H_O (one H on an O site) in amorphous In-Si-Zn oxide with In:Si:Zn = 3:1:2 (mean over sites) was studied in HISS (remark: a learned potential made the glass; not checked against measurements; some of its traps are shallow in r2SCAN, and may ionise in a larger cell; at some sites another trap is over 1 eV lower), where its (+/-) level's depth below the conduction band minimum equals -0.31 eV and its E<sub>c</sub> − E(+1/-1), both charge states taken after any downhill hop equals -0.47 eV.

interstitial H in amorphous In2O3 (in cells of 150 atoms) (mean over samples) was studied in hybrid DFT (HSE06) (remark: a learned potential made the glass; not checked against measurements; the RPA puts such levels lower in energy; some of its traps are shallow in r2SCAN, and may ionise in a larger cell), where its E<sub>CBM</sub> − ε(+1/-1), each charge state in its own ground-state site equals -1.19 eV.

Within DD-PBE0, the F-for-O substitution in amorphous Ga-Zn oxide with 5 Ga to every 1 Zn (at an O site originally bonded to Ga at 1.86 Å, Ga at 1.86 Å, Ga at 1.95 Å) (remark: a learned potential made the glass; not checked against measurements; one site in one model; one of its charges may have a lower form) is found to have a (+/-) level's depth below the conduction band minimum of 0.80 eV.

H at an interstitial site in amorphous In-Sn-Zn oxide (In:Sn:Zn = 4:1:1 at. ratio) (150-atom sample no. 6) was studied in hybrid DFT (HSE06) (remark: a learned potential made the glass; not checked against measurements; the RPA puts such levels lower in energy), where its +1/-1 charge-state transition level measured downward from the CBM (each charge at its preferred site, non-hydride configurations excluded at -1) equals -1.52 eV and its E<sub>CBM</sub> − ε(+1/-1), each charge state in its own ground-state site equals -1.01 eV.

Within HISS, interstitial H in non-crystalline In-Hf oxide of metal ratio In:Hf = 5:1 (mean over samples) (remark: a learned potential made the glass; not checked against measurements; some of its traps are shallow in r2SCAN, and may ionise in a larger cell) is found to have an E<sub>CBM</sub> − ε(+1/-1), each charge state in its own ground-state site of -0.36 eV.

a-InGaZnO<sub>4</sub> with interstitial O (at a site where it rests at charge 0 as a peroxide ion, with O bonded to Ga at 1.87 Å, Zn at 2.24 Å, and O bonded to Zn at 2.02 Å, Zn at 2.17 Å, In at 2.31 Å) was studied in hybrid DFT (HSE06) (remark: a learned potential made the glass; not checked against measurements, and a related check on crystals missed; a single hole may be bound too weakly; one site in one model), where its (-/2-) level's depth below the conduction band minimum equals 1.34 eV and its (-/2-) level relative to the valence band maximum equals 1.32 eV.

Within DD-RSH-CAM, the Ta interstitial (Ta<sub>i</sub>) in 3R-molybdenum disulphide (remark: a lower state may be missing; spin-orbit coupling matters here, and is left out; a less sure level; may be too deep; less sure for a partly filled d or f shell; this method missed its lab check) is found to have a (+/0) level's depth below the conduction band minimum of 0.18 eV.

N on O's site in amorphous In-Ga-Zn oxide (In:Ga:Zn = 2:3:1) (at an O site originally bonded to Ga at 1.98 Å, In at 2.14 Å, In at 2.20 Å, In at 2.28 Å) was studied in HSE06 (relaxed in HSE06) (remark: a learned potential made the glass; not checked against measurements, and a related check on crystals missed; the RPA puts such levels lower in energy; one site in one model), where its (+/-) level's depth below the conduction band minimum equals 0.56 eV.

Within DFT (r2SCAN), interstitial O in non-crystalline Ga-Zn oxide of metal ratio Ga:Zn = 2:1 (mean over sites) (remark: a learned potential made the glass; not checked against measurements, and a related check on crystals missed; the RPA puts such levels lower in energy) is found to have a (0/2-) level's depth below the conduction band minimum of 1.40 eV.

interstitial H in amorphous In-Sn oxide (In:Sn = 5:1) (155-atom sample no. 1) was studied in HSE06 (relaxed in HSE06) (remark: a learned potential made the glass; not checked against measurements; the RPA puts such levels lower in energy), where its +1/-1 charge-state transition level measured downward from the CBM (each charge at its preferred site, non-hydride configurations excluded at -1) equals -1.48 eV and its E<sub>CBM</sub> − ε(+1/-1), each charge state in its own ground-state site equals -1.17 eV.

Within hybrid DFT (HSE06), Ag on N's site in free-standing monolayer h-BN (remark: the conduction band edge is a weakly bound state; such values missed their lab check) is found to have a (2+/+) level's depth below the conduction band minimum of 6.32 eV and a (+/0) level's depth below the conduction band minimum of 4.30 eV.

Fe at the Al position (Fe<sub>Al</sub>) in ordered Sc<sub>0.125</sub>Al<sub>0.875</sub>N in Cm (an ordered alloy, on the 2a site with 4 N neighbours at a mean 1.91 Å) was studied in hybrid DFT (HSE06) (remark: less sure for a partly filled d or f shell; a charge may not be stable; the host's gap may be too narrow; this method missed its lab check), where its (-/2-) level's depth below the conduction band minimum equals 0.05 eV.

Within HISS, self-trapped holes (a peroxide at charge +2) in amorphous In-Ga oxide (In:Ga = 1:5) (on atoms within a few Å of an O site at the top of the valence band, originally bonded to Ga at 1.85 Å, Ga at 1.90 Å, In at 2.23 Å) (remark: a learned potential made the glass; not checked against measurements, and a related check on crystals missed; a single hole may be bound too weakly; one site in one model) is found to have a (2+/+) level's depth below the conduction band minimum of 2.38 eV, a (+/0) level's depth below the conduction band minimum of 3.22 eV, a (2+/+) level relative to the valence band maximum of 1.89 eV and a (+/0) level relative to the valence band maximum of 1.05 eV.

Within HISS, interstitial O in non-crystalline Ga-Zn oxide of metal ratio Ga:Zn = 1:2 (at a site where it rests at charge 0 as a peroxide ion, with O bonded to Ga at 1.94 Å, Ga at 1.94 Å, and O bonded to Zn at 2.05 Å, Zn at 2.06 Å) (remark: a learned potential made the glass; not checked against measurements, and a related check on crystals missed; a single hole may be bound too weakly; one site in one model) is found to have a (0/-) level's depth below the conduction band minimum of 1.55 eV and a (0/-) level relative to the valence band maximum of 2.15 eV.

an O vacancy holding one H in amorphous In-La oxide (In:La = 5:1) (mean over sites) was studied in DD-PBE0 (remark: a learned potential made the glass; not checked against measurements; some of its traps are shallow in r2SCAN, and may ionise in a larger cell), where its (+/-) level's depth below the conduction band minimum equals -0.50 eV and its E<sub>c</sub> − E(+1/-1), both charge states taken after any downhill hop equals -0.64 eV.

Within hybrid DFT (HSE06), interstitial H in non-crystalline In-W oxide of metal ratio In:W = 5:1 (165-atom sample no. 4) (remark: a learned potential made the glass; not checked against measurements; the RPA puts such levels lower in energy) is found to have a +1/-1 charge-state transition level measured downward from the CBM (each charge at its preferred site, non-hydride configurations excluded at -1) of -0.76 eV and an E<sub>CBM</sub> − ε(+1/-1), each charge state in its own ground-state site of -0.20 eV.

Within HISS, interstitial O in amorphous In-Zn oxide (In:Zn = 1:3) (at a site where it rests at charge 0 as a peroxide ion, with O bonded to Zn at 1.98 Å, Zn at 2.04 Å, Zn at 2.42 Å, and O bonded to Zn at 1.98 Å, Zn at 2.04 Å) (remark: a learned potential made the glass; not checked against measurements, and a related check on crystals missed; a single hole may be bound too weakly; one site in one model; includes a lasting rearrangement of the glass) is found to have a (0/-) level's depth below the conduction band minimum of 0.27 eV, a (-/2-) level's depth below the conduction band minimum of 1.48 eV, a (0/-) level relative to the valence band maximum of 2.68 eV and a (-/2-) level relative to the valence band maximum of 1.47 eV.

Within DFT (r2SCAN), interstitial H in amorphous In-Ge oxide (In:Ge = 5:1) (155-atom sample no. 5) (remark: a learned potential made the glass; not checked against measurements; the RPA puts such levels lower in energy; the trap may ionise in a larger cell) is found to have an E<sub>CBM</sub> − ε(+1/-1), each charge state in its own ground-state site of -0.85 eV.

F on O's site in amorphous In-Ga-Zn oxide (In:Ga:Zn = 10:1:1) (at an O site originally bonded to In at 2.09 Å, In at 2.15 Å, In at 2.26 Å, In at 2.42 Å) was studied in DFT (r2SCAN) (remark: a learned potential made the glass; not checked against measurements; one site in one model; one of its charges may have a lower form; in a larger cell the conduction band may take its electrons; the ion has left its site, so it's more like an interstitial near a neutral vacancy), where its (+/-) level's depth below the conduction band minimum equals -1.13 eV.

a-InGaZnO (In:Ga:Zn = 1:4:1) with one O atom replaced by N (at an O site originally bonded to Ga at 1.85 Å, Ga at 1.91 Å, Ga at 2.01 Å) was studied in HSE06 (relaxed in HSE06) (remark: a learned potential made the glass; not checked against measurements, and a related check on crystals missed; the RPA puts such levels lower in energy; one site in one model; includes a lasting rearrangement of the glass), where its (+/-) level's depth below the conduction band minimum equals 0.80 eV.

O at an interstitial site in amorphous In-Ga-Zn oxide (In:Ga:Zn = 3:1:1 at. ratio) (at a site where it rests at charge 0 as a peroxide ion, with O bonded to Zn at 1.97 Å, Ga at 2.04 Å, and O bonded to In at 2.09 Å, In at 2.19 Å) was studied in hybrid DFT (HSE06) (remark: a learned potential made the glass; not checked against measurements, and a related check on crystals missed; a single hole may be bound too weakly; one site in one model; includes a lasting rearrangement of the glass), where its (0/-) level's depth below the conduction band minimum equals -0.31 eV and its (-/2-) level relative to the valence band maximum equals 0.96 eV.

Within DD-RSH-CAM, B at the Li position (B<sub>Li</sub>) in LiNbO3-type lithium tantalate (remark: a charge may not be stable) is found to have a (2+/+) level's depth below the conduction band minimum of 0.85 eV.

interstitial H in non-crystalline Sn-Zn oxide of metal ratio Sn:Zn = 1:1 (155-atom sample no. 6) was studied in HSE06 (relaxed in HSE06) (remark: a learned potential made the glass; not checked against measurements; the RPA puts such levels lower in energy), where its +1/-1 charge-state transition level measured downward from the CBM (each charge at its preferred site, non-hydride configurations excluded at -1) equals -1.05 eV and its E<sub>CBM</sub> − ε(+1/-1), each charge state in its own ground-state site equals -0.93 eV.

Within hybrid DFT (HSE06), an interstitial O2 molecule in amorphous In-Ga-Zn oxide (In:Ga:Zn = 2:1:3) (at a site beside a void where it rests at charge 0 as a triplet O2 molecule, with O bonded to Zn at 2.28 Å, and O bonded to Zn at 2.19 Å) (remark: a learned potential made the glass; not checked against measurements, and a related check on crystals missed; one site in one model) is found to have a (-/2-) level's depth below the conduction band minimum of 0.49 eV.